First-principles data

CaF2-type Al$_{2}$Pt, Ga replacing Pt ($\mathrm{Ga_{Pt}}$), substitution level 1/16
functional: PBEsol
density of states within about 0.4 eV of the Fermi level: 0.369 states/eV per atom

(110)-oriented AlZnTi$_{2}$ surface (#123), d$_{slab}$ = 9.9 Å
functional: r²SCAN
density of states within about 0.2 eV of the Fermi level: 1.149 states/eV per atom

(110)-oriented AlZnCuPd surface (#99), d$_{slab}$ = 10.7 Å
functional: LDA
remark: doubtful: it includes the strain energy of another functional's geometry
surface energy: 1.72 J/m2

MoW$_{2}$Ta$_{3}$ (#65), neutral Mo antisite on the Ta site ($\mathrm{Mo_{Ta}}$) (next to 2 Mo and 6 W), 36-atom simulation cell, with respect to the elemental phases
functional: N12
remark: doubtful: it includes the strain energy of another functional's geometry
formation energy: 0.02 eV

CuScCaSrO$_{6}$ (#216)
functional: HSE06
remark: doubtful: it includes the strain energy of another functional's geometry
formation energy: -1.97 eV/atom

(110)-oriented Ir$_{4}$Sc$_{5}$Mg surface (#123), d$_{slab}$ = 4.4 Å
functional: HSE06
remark: doubtful: it includes the strain energy of another functional's geometry
surface energy: 1.59 J/m2

WSeTe, Ga replacing W ($\mathrm{Ga_{W}}$) in a sheet, Ga doping level: 6.25%
functional: HSE06
remark: doubtful
work function: 4.87 eV

TaCr$_{3}$Ag$_{2}$S$_{8}$ (#166)
functional: r²SCAN
lattice constant a: 7.308 Å
lattice constant c: 17.52 Å

(010)-oriented IrB surface (#62), d$_{slab}$ = 7.6 Å
functional: SCAN+rVV10
remark: doubtful: it includes the strain energy of another functional's geometry
surface energy: 2.75 J/m2

AgPdBa (#187)
functional: HSE06
density of states within about 0.4 eV of the Fermi level: 0.303 states/eV per atom

(001)-oriented VHfGe surface (#129), d$_{slab}$ = 21.6 Å
functional: r²SCAN
mean distance to the nearest neighbour: 2.625 Å
distance between the film's outermost nuclei: 19.22 Å
shortest distance between two atoms: 2.576 Å

Ti$_{5}$HfC$_{3}$N$_{3}$ (#99), neutral C-site vacancy ($\mathrm{V_{C}}$) (site 3 of 3), supercell size: 48 atoms
functional: HISS
density of states within about 0.4 eV of the Fermi level: 0.253 states/eV per atom